Calculated properties

At the DFT-PBEsol level, S substituting for O in AcOH (space group F-43m) (1 in 8) shows a calculated widest gap near the Fermi level of 3.131 eV and a calculated gap between filled and empty levels of 3.131 eV. At the r²SCAN+D3(BJ)-ATM level, a neutral Br vacancy in a sheet of H3OBr (35-atom cell) shows a calculated widest gap near the Fermi level of 3.102 eV and a calculated gap between filled and empty levels of 1.848 eV. According to DFT-HSE06, Br substituting for Se in Ba2Ag2SeTeF2 (space group P4mm) (1 in 4) has a calculated widest gap near the Fermi level of 1.860 eV and a calculated gap between filled and empty levels of 0.000 eV. According to DFT-HSE06, Au substituting for Ge in Mg2GeO4 (space group Fd-3m) (1 in 8) has a calculated widest gap near the Fermi level of 2.432 eV, a calculated gap between filled and empty levels of 2.285 eV, a net spin moment of the cell of 3 μB and a largest spin moment on one atom of 1.010 μB. In the lab, Mg2GeO4 (spinel, Fd-3m) shows an optical gap of 5.1 eV (film, spectroscopic ellipsometry).